DFT results

With r2SCAN, we obtain for an In atom (bonded to 6 O; 3.58 Å from the defect) at interstitial H (charge +1; as a hydroxyl; nearest metals Ga at 2.3 Å, Ga at 2.6 Å, In at 2.8 Å, Zn at 2.9 Å and In at 3.0 Å) in amorphous InGaZnO4 quenched at 3 K/ps (remark: not checked against measurements; a learned potential made the glass; includes a lasting rearrangement of the glass; without the cell's charged background, about 0.2 eV higher per unit of positive charge; with the core hole its sign may differ) an In 1s binding energy shift in the initial-state approximation, relative to the In mean in the pristine film of -0.69 eV and an initial-state indium 1s core-electron binding energy minus that of the same atom without the defect of -0.24 eV.

With r2SCAN, we obtain for an In atom (bonded to 6 O; 3.86 Å from the defect) at interstitial H (charge -1; as a hydroxyl; nearest metals Zn at 2.5 Å, Zn at 2.6 Å, In at 2.7 Å, In at 2.8 Å and In at 2.9 Å) in amorphous In-Zn oxide (In:Zn = 2:1) (remark: not checked against measurements; a learned potential made the glass; metals trap two of the electrons, and in HSE06 such forms are almost never as stable as charge +1; includes a lasting rearrangement of the glass; without the cell's charged background, about 0.2 eV higher per unit of positive charge; with the core hole its sign may differ) an In 1s binding energy shift in the initial-state approximation, relative to the In mean in the pristine film of -0.23 eV and an initial-state indium 1s core-electron binding energy minus that of the same atom without the defect of 0.01 eV.

With r2SCAN, we obtain for an In atom (bonded to 4 O and 1 H; to 5 O without the defect; 2.03 Å from the defect) at an O vacancy with one H 4.3 Å away (charge -1; as H on metal; the missing O was bonded to 1 In and 2 Ga; the metals nearest to the vacant site are Ga at 1.6 Å, Ga at 1.7 Å, In at 1.8 Å, Ga at 2.7 Å and Ga at 4.2 Å) in amorphous indium gallium oxide with an atomic In:Ga ratio of 1:1 (remark: not checked against measurements; a learned potential made the glass; metals trap two of the electrons, and in HSE06 such forms are almost never as stable as charge +1; without the cell's charged background, about 0.2 eV higher per unit of positive charge; with the core hole its sign may differ) an In 1s binding energy shift in the initial-state approximation, relative to the In mean in the pristine film of 0.51 eV and an initial-state indium 1s core-electron binding energy minus that of the same atom without the defect of 0.29 eV.

Calculations on an In atom (with a share of the trapped electrons; neighbours O at 2.17, 2.17, 2.21 and 2.22 Å; nearest metal In at 2.96 Å; 1.8 Å from the defect) at an O vacancy holding one H (charge -1; as H on metal; the missing O was bonded to 3 In; nearest metals In at 1.8 Å, In at 2.2 Å, In at 2.2 Å, In at 2.9 Å and In at 3.6 Å) in a-InGaZnO (In:Ga:Zn = 10:1:1) with r2SCAN (remark: not checked against measurements; a learned potential made the glass; it may ionize in a larger cell; metals trap two of the electrons, and in HSE06 such forms are almost never as stable as charge +1; without the cell's charged background, about 0.2 eV higher per unit of positive charge; with the core hole its sign may differ) yield an In 1s binding energy shift in the initial-state approximation, relative to the In mean in the pristine film of 0.11 eV and an initial-state indium 1s core-electron binding energy minus that of the same atom without the defect of 0.07 eV.

Calculations on an In atom (bonded to 6 O; 3.61 Å from the defect) at interstitial H (charge -1; as H on metal; nearest metals In at 1.7 Å, Ga at 2.3 Å, Ga at 2.7 Å, Ga at 2.9 Å and Ga at 3.0 Å) in amorphous indium gallium oxide with an atomic In:Ga ratio of 1:5 with r2SCAN (remark: not checked against measurements; a learned potential made the glass; usually not the lowest form at this charge; includes a lasting rearrangement of the glass; without the cell's charged background, about 0.2 eV higher per unit of positive charge; with the core hole its sign may differ) yield an In 1s binding energy shift in the initial-state approximation, relative to the In mean in the pristine film of -0.29 eV and an initial-state indium 1s core-electron binding energy minus that of the same atom without the defect of -0.28 eV.

With r2SCAN, we obtain for an In atom (bonded to 6 O; 2.54 Å from the defect) at interstitial H (charge -1; as a hydroxyl; nearest metals Zn at 2.4 Å, In at 2.4 Å, Zn at 2.4 Å, In at 2.5 Å and Zn at 2.9 Å) in a-InGaZnO (In:Ga:Zn = 5:1:6) (remark: not checked against measurements; a learned potential made the glass; the structure isn't a minimum in HSE06; it may ionize in a larger cell; metals trap two of the electrons, and in HSE06 such forms are almost never as stable as charge +1; without the cell's charged background, about 0.2 eV higher per unit of positive charge; with the core hole its sign may differ) an In 1s binding energy shift in the initial-state approximation, relative to the In mean in the pristine film of -0.06 eV and an initial-state indium 1s core-electron binding energy minus that of the same atom without the defect of 0.21 eV.

With r2SCAN, we obtain for an In atom (with a share of the trapped electrons; neighbours O at 2.18, 2.19 and 2.36 Å; nearest metal Zn at 3.01 Å; 2.35 Å from the defect) at an O vacancy holding one H (charge -1; as H on metal; the missing O was bonded to 4 In; nearest metals In at 1.9 Å, In at 2.1 Å, In at 2.4 Å, In at 2.9 Å and Ga at 3.5 Å) in a-InGaZnO (In:Ga:Zn = 3:2:1) (remark: not checked against measurements; a learned potential made the glass; it may ionize in a larger cell; metals trap two of the electrons, and in HSE06 such forms are almost never as stable as charge +1; without the cell's charged background, about 0.2 eV higher per unit of positive charge; with the core hole its sign may differ) an In 1s binding energy shift in the initial-state approximation, relative to the In mean in the pristine film of -0.14 eV and an initial-state indium 1s core-electron binding energy minus that of the same atom without the defect of -0.24 eV.

Calculations on an In atom (bonded to 6 O; 2.40 Å from the defect) at interstitial H (charge +1; as a hydroxyl; nearest metals In at 2.4 Å, In at 2.4 Å, In at 2.7 Å, Ga at 2.7 Å and Ga at 2.9 Å) in amorphous indium gallium oxide with an atomic In:Ga ratio of 2:1 with r2SCAN (remark: not checked against measurements; a learned potential made the glass; without the cell's charged background, about 0.2 eV higher per unit of positive charge; with the core hole its sign may differ) yield an In 1s binding energy shift in the initial-state approximation, relative to the In mean in the pristine film of 0.52 eV and an initial-state indium 1s core-electron binding energy minus that of the same atom without the defect of 0.08 eV.

Calculations on an In atom (bonded to 5 O; 2.86 Å from the defect) at an O vacancy (charge +2; the missing O was bonded to 3 In and 1 Zn; nearest metals Zn at 2.4 Å, In at 2.4 Å, In at 2.5 Å, In at 2.7 Å and In at 2.9 Å) in a-InGaZnO (In:Ga:Zn = 1:3:6) with r2SCAN (remark: not checked against measurements; a learned potential made the glass; includes a lasting rearrangement of the glass; without the cell's charged background, about 0.2 eV higher per unit of positive charge; with the core hole its sign may differ) yield an In 1s binding energy shift in the initial-state approximation, relative to the In mean in the pristine film of -0.02 eV and an initial-state indium 1s core-electron binding energy minus that of the same atom without the defect of 0.05 eV.

With r2SCAN, we obtain for an In atom (bonded to 6 O; 3.01 Å from the defect) at an O vacancy with one H 2.2 Å away (charge -1; as H on metal; the missing O was bonded to 3 In and 1 Ga; the metals nearest to the vacant site are Ga at 1.6 Å, In at 2.2 Å, In at 2.5 Å, In at 2.5 Å and Ga at 3.4 Å) in a-InGaZnO (In:Ga:Zn = 2:1:2) (remark: not checked against measurements; a learned potential made the glass; it may ionize in a larger cell; metals trap two of the electrons, and in HSE06 such forms are almost never as stable as charge +1; without the cell's charged background, about 0.2 eV higher per unit of positive charge; with the core hole its sign may differ) an In 1s binding energy shift in the initial-state approximation, relative to the In mean in the pristine film of -0.78 eV and an initial-state indium 1s core-electron binding energy minus that of the same atom without the defect of -0.27 eV.

Calculations on an In atom (bonded to 5 O and 1 H; to 6 O without the defect; 2.28 Å from the defect) at an O vacancy holding one H (charge +1; as H on metal; the missing O was bonded to 4 In; nearest metals In at 2.2 Å, In at 2.3 Å, In at 2.3 Å, In at 2.6 Å and In at 3.9 Å) in In2O3 with an amorphous structure with r2SCAN (remark: not checked against measurements; a learned potential made the glass; without the cell's charged background, about 0.2 eV higher per unit of positive charge; with the core hole its sign may differ) yield an In 1s binding energy shift in the initial-state approximation, relative to the In mean in the pristine film of 0.47 eV and an initial-state indium 1s core-electron binding energy minus that of the same atom without the defect of 0.34 eV.

With r2SCAN, we obtain for an In atom (bonded to 5 O; 2.68 Å from the defect) at interstitial H (charge -1; as a hydroxyl; nearest metals In at 2.4 Å, In at 2.7 Å, In at 2.7 Å, In at 3.0 Å and Ga at 3.2 Å) in a-InGaZnO (In:Ga:Zn = 3:1:1) (remark: not checked against measurements; a learned potential made the glass; the structure isn't a minimum in HSE06; it may ionize in a larger cell; metals trap two of the electrons, and in HSE06 such forms are almost never as stable as charge +1; without the cell's charged background, about 0.2 eV higher per unit of positive charge; with the core hole its sign may differ) an In 1s binding energy shift in the initial-state approximation, relative to the In mean in the pristine film of 0.22 eV and an initial-state indium 1s core-electron binding energy minus that of the same atom without the defect of 0.23 eV.